Formula & Space group & Method & Remark & Result \\
\hline
La₂N₂Se & C2/c, No. 15 & HSE06 with spin–orbit coupling & - & undoped carriers of each sign (900 K) 7.2e+16 per cm³ \\
gudmundite (FeSbS) & - & r2SCAN with spin–orbit coupling & The undoped crystal's own electrons and holes change the coefficient by 10 μV/K or more up to 10¹⁸ per cm³ at 600 K and up to 10²⁰ at 900 K, and the second set's often at heavier doping and lower temperature too. Those values, of which some even have their sign reversed, hang on the gap, and on giving electrons and holes the same relaxation time. r2SCAN usually makes a gap too narrow & undoped carriers of each sign (600 K) 4.2e+17 per cm³; undoped carriers of each sign (900 K) 1.2e+19 per cm³ \\
MgZn2P2 & P-3m1 & r2SCAN with spin–orbit coupling & The undoped crystal's own electrons and holes change the coefficient by 10 μV/K or more up to 10¹⁸ per cm³ at 900 K, and the second set's often at heavier doping and lower temperature too. Those values hang on the gap, and on giving electrons and holes the same relaxation time. r2SCAN usually makes a gap too narrow. HSE06 gives these bands a gap of 1.22 eV & undoped carriers of each sign (600 K) 1.2e+16 per cm³; undoped carriers of each sign (900 K) 4.6e+17 per cm³ \\
Mg₂ScNbN₄ & P2/m, No. 10 & r2SCAN with spin–orbit coupling & The undoped crystal's own electrons and holes change the coefficient by 10 μV/K or more up to 10¹⁸ per cm³ at 600 K and up to 10¹⁹ at 900 K, and the second set's often at heavier doping and lower temperature too. Those values, of which some even have their sign reversed, hang on the gap, and on giving electrons and holes the same relaxation time. r2SCAN usually makes a gap too narrow. HSE06 gives these bands a gap of 1.08 eV & undoped carriers of each sign (300 K) 4.1e+14 per cm³; undoped carriers of each sign (600 K) 2.8e+17 per cm³; undoped carriers of each sign (900 K) 3.5e+18 per cm³ \\
SrAg₂GeSe₄ & I222, No. 23 & HSE06 with spin–orbit coupling & - & undoped carriers of each sign (600 K) 1.4e+16 per cm³; undoped carriers of each sign (900 K) 3.2e+17 per cm³ \\
PbSn3Te4 & Cmmm & HSE06 with spin–orbit coupling & - & undoped carriers of each sign (300 K) 9.9e+17 per cm³; undoped carriers of each sign (600 K) 4.3e+18 per cm³; undoped carriers of each sign (900 K) 1.3e+19 per cm³ \\
Hg2GeSiAs4 & I-4 & r2SCAN with spin–orbit coupling & The undoped crystal's own electrons and holes change the coefficient by 10 μV/K or more up to 10¹⁹ per cm³ at 300 K, up to 10¹⁹ at 600 K and up to 10²⁰ at 900 K, and the second set's often at heavier doping and lower temperature too. Those values, of which some even have their sign reversed, hang on the gap, and on giving electrons and holes the same relaxation time. r2SCAN usually makes a gap too narrow & undoped carriers of each sign (300 K) 7.3e+17 per cm³; undoped carriers of each sign (600 K) 2.9e+18 per cm³; undoped carriers of each sign (900 K) 7.4e+18 per cm³ \\
ScInSe₃ & Cmc2₁, No. 36 & HSE06 with spin–orbit coupling & - & undoped carriers of each sign (600 K) 3.2e+14 per cm³; undoped carriers of each sign (900 K) 3.9e+16 per cm³ \\
Sr₂Sb₂O₂Se₃ & C2/m, No. 12 & HSE06 with spin–orbit coupling & - & undoped carriers of each sign (600 K) 7.7e+14 per cm³; undoped carriers of each sign (900 K) 6.3e+16 per cm³ \\
SrCaGaGeN & P2₁/m, No. 11 & r2SCAN with spin–orbit coupling & The undoped crystal's own electrons and holes change the coefficient by 10 μV/K or more up to 10¹⁸ per cm³ at 300 K, up to 10¹⁹ at 600 K and up to 10²⁰ at 900 K, and the second set's often at heavier doping and lower temperature too. Those values hang on the gap, and on giving electrons and holes the same relaxation time. r2SCAN usually makes a gap too narrow. HSE06 gives these bands a gap of 0.49 eV & undoped carriers of each sign (300 K) 5.3e+17 per cm³; undoped carriers of each sign (600 K) 9.7e+18 per cm³; undoped carriers of each sign (900 K) 3.4e+19 per cm³ \\
PdSeO4 & C2/c & r2SCAN with spin–orbit coupling & The undoped crystal's own electrons and holes change the coefficient by 10 μV/K or more up to 10¹⁸ per cm³ at 900 K, and the second set's often at heavier doping and lower temperature too. Those values hang on the gap, and on giving electrons and holes the same relaxation time. r2SCAN usually makes a gap too narrow. HSE06 gives these bands a gap of 3.26 eV; The holes are so heavy that they may hop rather than move in bands, which the calculation assumes & undoped carriers of each sign (900 K) 9e+16 per cm³ \\
InAsS & P21/m & HSE06 with spin–orbit coupling & - & undoped carriers of each sign (300 K) 2.9e+19 per cm³; undoped carriers of each sign (600 K) 5.5e+19 per cm³; undoped carriers of each sign (900 K) 9.1e+19 per cm³ \\
body-centered cubic Ag₃PO₄ & - & r2SCAN with spin–orbit coupling & The undoped crystal's own electrons and holes change the coefficient by 10 μV/K or more up to 10¹⁸ per cm³ at 600 K and up to 10²⁰ at 900 K, and the second set's often at heavier doping and lower temperature too. Those values, of which some even have their sign reversed, hang on the gap, and on giving electrons and holes the same relaxation time. r2SCAN usually makes a gap too narrow. HSE06 gives these bands a gap of 1.76 eV & undoped carriers of each sign (300 K) 4.4e+14 per cm³; undoped carriers of each sign (600 K) 3.8e+17 per cm³; undoped carriers of each sign (900 K) 4.8e+18 per cm³ \\
CaAg₆F₈ & R3̄, No. 148 & r2SCAN with spin–orbit coupling & The undoped crystal's own electrons and holes change the coefficient by 10 μV/K or more up to 10¹⁸ per cm³ at 600 K and up to 10¹⁹ at 900 K, and the second set's often at heavier doping and lower temperature too. Those values, of which some even have their sign reversed, hang on the gap, and on giving electrons and holes the same relaxation time. r2SCAN usually makes a gap too narrow. HSE06 gives these bands a gap of 2.36 eV; The holes are so heavy that they may hop rather than move in bands, which the calculation assumes & undoped carriers of each sign (600 K) 1.3e+16 per cm³; undoped carriers of each sign (900 K) 7.1e+17 per cm³ \\
CuGaTeS & Cc & HSE06 with spin–orbit coupling & - & undoped carriers of each sign (900 K) 1.5e+15 per cm³ \\
Ag2GeTe2Se & Cmc21 & r2SCAN with spin–orbit coupling & The undoped crystal's own electrons and holes change the coefficient by 10 μV/K or more up to 10¹⁸ per cm³ at 300 K, up to 10¹⁹ at 600 K and up to 10²⁰ at 900 K, and the second set's often at heavier doping and lower temperature too. Those values, of which some even have their sign reversed, hang on the gap, and on giving electrons and holes the same relaxation time. r2SCAN usually makes a gap too narrow. HSE06 gives these bands a gap of 0.53 eV & undoped carriers of each sign (300 K) 2.3e+17 per cm³; undoped carriers of each sign (600 K) 4.2e+18 per cm³; undoped carriers of each sign (900 K) 2.3e+19 per cm³ \\
Ba₂CdUO₆ & Fm3̄m, No. 225 & r2SCAN with spin–orbit coupling & - & undoped carriers of each sign (900 K) 5.5e+16 per cm³ \\
CaBi₂O₅ & Cmcm, No. 63 & HSE06 with spin–orbit coupling & - & undoped carriers of each sign (300 K) 4.3e+21 per cm³; undoped carriers of each sign (600 K) 4.3e+21 per cm³; undoped carriers of each sign (900 K) 4.3e+21 per cm³ \\
BaBi4O6Br2 & I4/mmm & r2SCAN with spin–orbit coupling & The undoped crystal's own electrons and holes change the coefficient by 10 μV/K or more up to 10²¹ per cm³ at 300 K, up to 10²¹ at 600 K and up to 10²¹ at 900 K, and the second set's often at heavier doping and lower temperature too. Those values, of which some even have their sign reversed, hang on the overlap, and on giving electrons and holes the same relaxation time. r2SCAN can close a real gap. HSE06 gives these bands a gap of 0.05 eV & undoped carriers of each sign (300 K) 3.2e+20 per cm³; undoped carriers of each sign (600 K) 3.6e+20 per cm³; undoped carriers of each sign (900 K) 4.3e+20 per cm³ \\
BiInS & C2/m & HSE06 with spin–orbit coupling & - & undoped carriers of each sign (300 K) 2.4e+15 per cm³; undoped carriers of each sign (600 K) 4.4e+17 per cm³; undoped carriers of each sign (900 K) 3.4e+18 per cm³ \\
ordered CdTe₀.₂S₀.₈ & I4̄m2, No. 119 & r2SCAN with spin–orbit coupling & The undoped crystal's own electrons and holes change the coefficient by 10 μV/K or more up to 10¹⁸ per cm³ at 900 K, and the second set's often at heavier doping and lower temperature too. Those values hang on the gap, and on giving electrons and holes the same relaxation time. r2SCAN usually makes a gap too narrow. HSE06 gives these bands a gap of 1.21 eV & undoped carriers of each sign (600 K) 8.8e+15 per cm³; undoped carriers of each sign (900 K) 2.5e+17 per cm³ \\
K₂Se₃ & Cmc2₁, No. 36 & r2SCAN with spin–orbit coupling & The undoped crystal's own electrons and holes change the coefficient by 10 μV/K or more up to 10¹⁹ per cm³ at 900 K, and the second set's often at heavier doping and lower temperature too. Those values, of which some even have their sign reversed, hang on the gap, and on giving electrons and holes the same relaxation time. r2SCAN usually makes a gap too narrow. HSE06 gives these bands a gap of 1.49 eV & undoped carriers of each sign (600 K) 2.3e+16 per cm³; undoped carriers of each sign (900 K) 9.2e+17 per cm³ \\
chalcostibite-type CuSbSe₂ & - & r2SCAN with spin–orbit coupling & The undoped crystal's own electrons and holes change the coefficient by 10 μV/K or more up to 10¹⁸ per cm³ at 600 K and up to 10²⁰ at 900 K, and the second set's often at heavier doping and lower temperature too. Those values, of which some even have their sign reversed, hang on the gap, and on giving electrons and holes the same relaxation time. r2SCAN usually makes a gap too narrow. HSE06 gives these bands a gap of 1.14 eV & undoped carriers of each sign (600 K) 3.3e+17 per cm³; undoped carriers of each sign (900 K) 6e+18 per cm³ \\
marcasite-type RuSb₂ & Pnnm, No. 58 & r2SCAN with spin–orbit coupling & The undoped crystal's own electrons and holes change the coefficient by 10 μV/K or more up to 10¹⁸ per cm³ at 300 K, up to 10²⁰ at 600 K and up to 10²⁰ at 900 K, and the second set's often at heavier doping and lower temperature too. Those values hang on the gap, and on giving electrons and holes the same relaxation time. HSE06 gives these bands a gap of 0.52 eV & undoped carriers of each sign (300 K) 8.2e+17 per cm³; undoped carriers of each sign (600 K) 1.5e+19 per cm³; undoped carriers of each sign (900 K) 6.2e+19 per cm³ \\